Compound, Symmetry, Case, Functional, Strain energy [meV/atom], Applied uniaxial stress (σ > 0 for tension) [GPa]
Li₄AgCl₅, "R3m, no. 160", uniaxial strain ε = -1% along [11̄00], r2SCAN+D4, 0.129, -0.191